Computed values

| Crystal | Symmetry | Case | Method | Remark | Result |
|---|---|---|---|---|---|
| Ir3Sc5 | P63/mcm, hexagonal | neutral Ir vacancy defect, 32-atom cell | HSE06 | - | mean density of states in a window of roughly ±0.4 eV centred on EF 0.638 states/eV per atom |
| ZnRu15Si16 | Fm-3m | - | r²SCAN | - | mean density of states in a window of roughly ±0.4 eV centred on EF 0.202 states/eV per atom |
| AlGa5Mg6 | Immm, orthorhombic | - | SCAN+rVV10 | - | mean density of states in a window of roughly ±0.4 eV centred on EF 0.337 states/eV per atom |
| NiPtCa2N | P4/mmm, tetragonal | Sn-for-Pt substitution, 1 in 6 | PBEsol | - | ΔE_sub 0.66 eV |
| Cu2AgPt | P4/mmm, tetragonal | - | LDA | - | mean density of states in a window of roughly ±0.2 eV centred on EF 0.354 states/eV per atom; average band velocity magnitude at EF 7.745 10⁵ m/s |
| Ba2CN2Br2 | C2/m, monoclinic | - | LDA | - | average volume per atom 24.9 Å³/atom |
| NbTiCAs | P-3m1, trigonal | neutral C antisite on the Ti site, 32-atom cell, from the pure elements | PET-OMAD-S (machine-learned potential) | - | formation enthalpy 6.52 eV |
| (010) RuB surface | Immm, orthorhombic | 12.3 Å film | r2SCAN+SOC | - | work function φ 5.50 eV |
| Co2Ge | Pnma | - | PET-OMat-S (machine-learned potential) | - | average volume per atom 11.6 Å³/atom |
| Ga4PtIr3Sr2 | P-4m2, tetragonal | Si-for-Ga substitution (site 1 of 3), 1 in 16 | optB88-vdW | doubtful: it includes the strain energy of another functional's geometry | ΔE_sub -0.35 eV |
| CuPdCs2Cl6 | I4/mmm, tetragonal | - | r²SCAN | - | lattice parameter along the a axis 7.136 Å; c-axis lattice parameter 10.07 Å |
| (110) NiInGe surface | F-43m, cubic | 6.3 Å film | LDA | - | mean density of states in a window of roughly ±0.2 eV centred on EF 0.517 states/eV per atom |